DFT-PBE predicts that the (110) surface of diamond (C) (12.6 Å thick hydrogen-passivated film) has a distance between the slab's top and bottom atomic planes, not counting H of 11.32 Å and a minimum interatomic distance excluding H atoms of 1.524 Å.
DFT-PBEsol predicts that the (001) surface of monoclinic ordered Si0.5Ge0.5 (space group C2/c, no. 15) (13.9 Å thick hydrogen-passivated film) has a distance between the slab's top and bottom atomic planes, not counting H of 12.45 Å and a minimum interatomic distance excluding H atoms of 2.333 Å.
DFT-PBE gives the (111) surface of alpha-Sn (space group Fd-3m, no. 227) (11.5 Å thick hydrogen-passivated film) a distance between the slab's top and bottom atomic planes, not counting H of 8.482 Å and a minimum interatomic distance excluding H atoms of 2.861 Å.
DFT-PBE gives the (11-20) surface of SnSiGe2 (space group R3m) (4.2 Å film, hydrogen-capped) a distance between the slab's top and bottom atomic planes, not counting H of 2.172 Å and a minimum interatomic distance excluding H atoms of 2.411 Å.
DFT-PBE predicts that the (110) surface of 3C-SiC (space group F-43m) (13.9 Å film, hydrogen-capped) has a distance between the slab's top and bottom atomic planes, not counting H of 12.35 Å and a minimum interatomic distance excluding H atoms of 1.874 Å.
DFT-PBEsol gives the (11-20) surface of SnSi5 (space group P3m1) (5.9 Å film, hydrogen-capped) a distance between the slab's top and bottom atomic planes, not counting H of 4.266 Å and a minimum interatomic distance excluding H atoms of 2.342 Å.
DFT-PBEsol predicts that the (001) surface of SnGeSi (space group C2/m) (10.7 Å film, hydrogen-capped) has a distance between the slab's top and bottom atomic planes, not counting H of 9.040 Å and a minimum interatomic distance excluding H atoms of 2.354 Å.
DFT-PBE gives the (100) surface of orthorhombic GeSi5 (space group Imm2, no. 44) (5.8 Å thick hydrogen-passivated film) a distance between the slab's top and bottom atomic planes, not counting H of 3.886 Å and a minimum interatomic distance excluding H atoms of 2.353 Å.
DFT-PBEsol gives the (001) surface of GeSi3 (space group P2/m) (20.1 Å film, hydrogen-capped) a distance between the slab's top and bottom atomic planes, not counting H of 17.79 Å and a minimum interatomic distance excluding H atoms of 2.333 Å.
DFT-PBEsol predicts that the (100) surface of orthorhombic Si3GeSn2 (space group Imm2, no. 44) (8.2 Å thick hydrogen-passivated film) has a distance between the slab's top and bottom atomic planes, not counting H of 6.287 Å and a minimum interatomic distance excluding H atoms of 2.341 Å.
DFT (r2SCAN) gives the (001) surface of Ge2Si3 (space group C2/m) (10.7 Å film, hydrogen-capped) a distance between the slab's top and bottom atomic planes, not counting H of 10.28 Å and a minimum interatomic distance excluding H atoms of 2.346 Å.
DFT-PBEsol gives the (110) surface of Si (5.8 Å thick hydrogen-passivated film) a distance between the slab's top and bottom atomic planes, not counting H of 3.813 Å and a minimum interatomic distance excluding H atoms of 2.345 Å.
DFT-PBE gives the (001) surface of monoclinic GeSi2 (space group C2/c, no. 15) (16.2 Å thick hydrogen-passivated film) a distance between the slab's top and bottom atomic planes, not counting H of 13.70 Å and a minimum interatomic distance excluding H atoms of 2.352 Å.
DFT (r2SCAN) predicts that the (11-20) surface of trigonal ordered Sn0.5Ge0.25Si0.25 (space group P3m1, no. 156) (6.3 Å thick hydrogen-passivated film) has a distance between the slab's top and bottom atomic planes, not counting H of 4.570 Å and a minimum interatomic distance excluding H atoms of 2.416 Å.
DFT-PBE predicts that the (11-20) surface of SnGe (space group R-3m) (4.4 Å film, hydrogen-capped) has a distance between the slab's top and bottom atomic planes, not counting H of 2.282 Å and a minimum interatomic distance excluding H atoms of 2.470 Å.
DFT-PBEsol gives the (11-20) surface of trigonal ordered Sn0.25Ge0.75 (space group P3m1, no. 156) (4.2 Å thick hydrogen-passivated film) a distance between the slab's top and bottom atomic planes, not counting H of 2.142 Å and a minimum interatomic distance excluding H atoms of 2.425 Å.
DFT-PBE predicts that the (100) surface of tetragonal SnSi2Ge3 (space group I-4m2, no. 119) (4.1 Å thick hydrogen-passivated film) has a distance between the slab's top and bottom atomic planes, not counting H of 2.144 Å and a minimum interatomic distance excluding H atoms of 2.395 Å.
DFT-PBE predicts that the (10-10) surface of hexagonal ordered Ge0.75Si0.25 (space group P6_3mc, no. 186) (7.0 Å thick hydrogen-passivated film) has a distance between the slab's top and bottom atomic planes, not counting H of 5.731 Å and a minimum interatomic distance excluding H atoms of 2.417 Å.
DFT (r2SCAN) predicts that the (0001) surface of 4H-Ge (space group P6_3/mmc, no. 194) (6.7 Å thick hydrogen-passivated film) has a distance between the slab's top and bottom atomic planes, not counting H of 4.002 Å and a minimum interatomic distance excluding H atoms of 2.439 Å.
DFT-PBEsol gives the (100) surface of Si5C (space group I-4m2) (7.1 Å film, hydrogen-capped) a distance between the slab's top and bottom atomic planes, not counting H of 5.609 Å and a minimum interatomic distance excluding H atoms of 1.900 Å.
DFT-PBE predicts that the (11-20) surface of SnGe2 (space group P-3m1) (8.6 Å film, hydrogen-capped) has a distance between the slab's top and bottom atomic planes, not counting H of 6.523 Å and a minimum interatomic distance excluding H atoms of 2.473 Å.
DFT-PBE gives the (11-20) surface of SnGe4Si (space group P3m1) (8.3 Å film, hydrogen-capped) a distance between the slab's top and bottom atomic planes, not counting H of 6.539 Å and a minimum interatomic distance excluding H atoms of 2.413 Å.
DFT-PBEsol predicts that the (11-20) surface of rhombohedral ordered Si0.5Ge0.25Sn0.25 (space group R3m, no. 160) (4.1 Å thick hydrogen-passivated film) has a distance between the slab's top and bottom atomic planes, not counting H of 2.172 Å and a minimum interatomic distance excluding H atoms of 2.346 Å.
DFT (r2SCAN) predicts that the (110) surface of zinc blende SnC (5.3 Å thick hydrogen-passivated film) has a distance between the slab's top and bottom atomic planes, not counting H of 3.553 Å and a minimum interatomic distance excluding H atoms of 2.164 Å.